First-principles data

Zn2InPN4 in Pmn21; PET-MAD-S 1.6 (machine-learned potential); bulk modulus B0 175 GPa
WNi3 in I4/mmm; MACE-MPA-0 (machine-learned potential); bulk modulus B0 254 GPa